Calculated properties

* Co2IrSn in P21/m: r²SCAN net magnetic moment μ 0.00 μ_B/atom
* Ge5C2F2 in P1: r2SCAN+rVV10 net magnetic moment μ 0.00 μ_B/atom
* GaHF₄ in Imma: r2SCAN+rVV10 net magnetic moment μ 0.00 μ_B/atom
* Pt₄CuSb₃ in Pbam: r2SCAN+rVV10 net magnetic moment μ 0.00 μ_B/atom